DFT results

According to r²SCAN, tetragonal In4BiSb3 [I4mm, no. 107] (1.5 GPa) has a mean atomic volume of 28.9 Å³ per atom. At the TASK level, tetragonal Ga4SnSb2S [I-42m, no. 121] shows a hole effective mass m_h* harmonically averaged over directions of 0.123 m_0. At the r²SCAN+D3(BJ)+SOC level, trigonal Hg3Zn5S8 [P3m1, no. 156] shows a calculated E_gap of 0.72 eV. According to HSE, tetragonal LiLuS2 [I4_1/amd, no. 141] has a calculated E_gap of 2.94 eV. At the MACE-MPA-0 (machine-learned potential) level, Y6Pb3O2 [I4/mmm] shows a single-crystal elastic constant C44 of 20.82 GPa, a Poisson's ratio (Hill) of 0.288, an isotropic aggregate V_P of 3.566 km s⁻¹, a speed of sound (shear waves, polycrystal) of 1.946 km s⁻¹ and a Debye temperature from elastic constants of 220.4 K. According to rVV10, orthorhombic SiS [Cmc2_1, no. 36] (remark: doubtful: the gap is so narrow that the bands may be crossed or inverted) has a calculated E_gap of 0.11 eV. According to DD-r²SCANH, orthorhombic Ba4N2Se [Cmcm, no. 63] has a calculated minimum direct energy gap of 1.141 eV. At the HSE level, monoclinic ScTaO4 [P2_1/c, no. 14] shows an electron band mass of 0.66 m_0. According to r²SCAN, rhombohedral SrSnF6 [R-3, no. 148] has an electron band mass of 0.61 m_0. According to SevenNet-0 (machine-learned potential), orthorhombic Sr2IrO3 [Immm, no. 71] has an E_f of -1.97 eV/atom. According to EAM (force field), CuPt-type PtAg (remark: without LO-TO splitting) has a maximum zone-center phonon frequency (no LO-TO splitting) of 186 cm-1. At the rVV10 level, Pb3Zn3TeSe5 [Cm] shows a hole effective mass m_h* harmonically averaged over directions of 0.356 m_0, a modulus of rigidity (Hill average) of 10.94 GPa, a modulus of elasticity (Hill average) of 28.76 GPa, a highest zone-center phonon frequency of the computed cell of 235.3 cm-1, a mixing enthalpy with respect to R3m PbZnSe2 and R3m PbZnTe2 of -0.243 meV per atom and a Poisson's ratio (Hill) of 0.315. According to DD-r²SCANH, cubic Ni4SnSiO8 [F-43m, no. 216] has a largest atomic spin magnetic moment of 1.728 μB. At the optB86b-vdW level, monoclinic LaAuSe2 [C2/m, no. 12] (ε_biax = -2% in the (001) plane) shows a mean atomic volume of 28.5 Å³ per atom. At the GGA-PBEsol level, Hf2TiAlC4 [Pmmm] shows an incompressibility of 227 GPa. According to GGA-PBEsol, Sc3InS6 [R3] (remark: without LO-TO splitting) has a maximum zone-center phonon frequency (no LO-TO splitting) of 341 cm-1. According to r²SCAN, PbTa2O6 [P4/mmm] (remark: doubtful) has an electron band mass of 0.47 m_0. According to MACE-MPA-0 (machine-learned potential), tetragonal Pb4CdS3Se2 [I4mm, no. 107] (ε_biax = +0.75% in the (110) plane) has a wavenumber of the lowest-lying optical phonon at the Brillouin zone centre (negative if imaginary) of -44.44 cm-1. According to optB88-vdW, triclinic TaAs2 [P-1, no. 2] has a density of states within about 0.4 eV of the Fermi energy of 0.125 states/eV per atom. According to CHGNet 0.3.0 (machine-learned potential), orthorhombic WO3 [Pbcn, no. 60] (+1% axial strain in the [100] direction) (remark: without LO-TO splitting) has a maximum zone-center phonon frequency (no LO-TO splitting) of 1046 cm-1. According to r²SCAN+rVV10, tetragonal CuAgCoBr4 [I-4, no. 82] (+1.5% axial strain in the [110] direction) has a largest atomic spin magnetic moment of 2.493 μB, an E_strain of 0.218 meV per atom and a uniaxial stress (tension positive) of 0.179 GPa. According to r²SCAN+D3(BJ), orthorhombic Ca2VO3 [Immm, no. 71] (+0.8% axial strain in the [010] direction) has a mean atomic volume of 12.1 Å³ per atom. According to HISS+SOC, trigonal Sb3GaP4 [P3m1, no. 156] (using the In3GaP4 cell parameters) has a calculated E_gap of 0.00 eV. According to r²SCAN+rVV10, In2MnZnF6 [Fm-3m] (-1% biaxial strain in the (110) plane) has a largest atomic spin magnetic moment of 4.398 μB, an E_strain of 0.919 meV per atom and a half-trace of the in-plane stress tensor (compression negative) of -1.040 GPa.